r²SCAN predicts that Sr2RhRuO6 (No. 148) has an electron mass (in the ab plane) of 0.38 m_e and an electron mass (along c) of 0.42 m_e.